DFT results

Calculations on a neutral vacancy on the yttrium sublattice (VY) in CaY6Se8 (space group Fm-3m) (calculated in a cell of 60 atoms) with HSE06 (remark: doubtful) yield a DOS near EF (about ±0.4 eV) of 0.282 states/eV per atom.

Calculations on Li substituting for Ag in CaMgAgGa (space group F-43m) (1 in 8) with HSE06 yield a DOS near EF (about ±0.4 eV) of 0.383 states/eV per atom.

Calculations on Be4B (space group P4/nmm) with HSE06 yield a DOS near EF (about ±0.4 eV) of 0.070 states/eV per atom.

Calculations on a neutral molybdenum-on-copper antisite (MoCu) in MoCuAl2 (space group Cmmm) (calculated in a cell of 32 atoms) with HSE06 yield a DOS near EF (about ±0.4 eV) of 0.312 states/eV per atom.

With PBEsol, we obtain for substitutional magnesium on the tin site (MgSn) in hexagonal Ti3Sn (on 1 of 6 sublattice sites) a DOS near EF (about ±0.4 eV) of 1.179 states/eV per atom.

Calculations on substitutional molybdenum on the bismuth site (MoBi) in Cu3BiS4 (space group Pmn2_1) (on 1 of 4 sublattice sites) with PBEsol yield a DOS near EF (about ±0.4 eV) of 0.527 states/eV per atom.

With HSE12s, we obtain for substitutional palladium on the ruthenium site (PdRu) in LaRuSi2 (space group P2_1/m) (on 1 of 8 sublattice sites) a DOS near EF (about ±0.4 eV) of 0.296 states/eV per atom.

Calculations on V2Al3 (space group P4/m) with mBEEF yield a DOS near EF (about ±0.4 eV) of 0.638 states/eV per atom.

With r2SCAN, we obtain for substitutional oxygen on the nitrogen site (ON) (site 4 of 4) in Ta3Nb5C4N4 (space group Cm) (on 1 of 12 sublattice sites) a DOS near EF (about ±0.4 eV) of 0.375 states/eV per atom.

Calculations on a neutral zinc-on-lanthanum antisite (ZnLa) (site 1 of 2) in LaZnAl (space group Imm2) (calculated in a cell of 24 atoms) with r²SCAN+D3(BJ)-ATM (remark: doubtful: the average over energy may be far from the value at the Fermi level itself, and can even change the other way) yield a DOS near EF (about ±0.4 eV) of 0.453 states/eV per atom.

With vdW-DF3-opt1, we obtain for CsRbHg2 (space group P-1) a DOS near EF (about ±0.4 eV) of 0.646 states/eV per atom.

With r²SCAN+SOC, we obtain for a neutral vacancy on the gallium sublattice (VGa) (site 1 of 3) in Ba2PdAu3Ga4 (space group P-4m2) (calculated in a cell of 30 atoms) a DOS near EF (about ±0.4 eV) of 0.521 states/eV per atom.